According to HISS, F on O's site next to a vacancy of O in monoclinic HfO2 (P21/c) (on the O site with 4 Hf neighbours at a mean 2.20 Å and the O site with 3 Hf neighbours at a mean 2.08 Å, net spin 0 μB at charge -1 and 1 μB at charge -2) (remark: a lower electronic state was found; the host also self-traps holes; such values missed their lab check) has a full width at half maximum of the emission band at 0 K for hole capture at charge -2 of 0.47 eV.